rhombohedral TaZrInN4 (R3m) was studied in r2SCAN, where its V/N equals 13 Å³ per atom.

Mg$_3$Sb$_2$As$_4$ (R$\bar{3}$m) was studied in r²SCAN+rVV10, where its V/N equals 24 Å³ per atom.

Within r²SCAN+rVV10, scandium indium hafnium sulfide (Sc$_3$InHf$_2$S$_{10}$) (I4$_1$/amd) is found to have a V/N of 23 Å³ per atom.

Within r2SCAN, nickel boride (NiB$_3$) (P2$_1$) is found to have a V/N of 8 Å³ per atom.

intermetallic TiWFe$_3$Be (P6$_3$mc) was studied in r2SCAN, where its V/N equals 12 Å³ per atom.

Within r2SCAN, intermetallic V$_9$InSn$_2$ (P4/mmm) is found to have a V/N of 16 Å³ per atom.

Within HSE06, BaV$_2$O$_2$F$_8$ (I$\bar{4}$2d) is found to have a V/N of 33 Å³ per atom.

Within optB86b-vdW, AuSe3 (P2/c) (no spin) is found to have a V/N of 24 Å³ per atom.

copper indium gallium oxide (CuIn$_2$GaO$_5$) (P$\bar{6}$m2) was studied in r2SCAN, where its V/N equals 12 Å³ per atom.

Within r2SCAN, Cr6C (Cmcm) is found to have a V/N of 10 Å³ per atom.

Within r2SCAN, CaY2Ag2O5 (P21/m) is found to have a V/N of 16 Å³ per atom.

Within HSEsol, potassium lithium titanium sulfide (KLi$_3$TiS$_4$) (P$\bar{4}$3m) is found to have a V/N of 25 Å³ per atom.

SbBr3Cl6 (P-1) was studied in optB86b-vdW, where its V/N equals 31 Å³ per atom.

Within r²SCAN+rVV10, cobalt carbide (CoC) (Cmcm) is found to have a V/N of 8 Å³ per atom.

Within r2SCAN, titanium iron arsenide (TiFeAs$_2$) (P$\bar{3}$m1) is found to have a V/N of 17 Å³ per atom.

HfSi$_2$N$_4$ (Cmce) was studied in r2SCAN, where its V/N equals 11 Å³ per atom.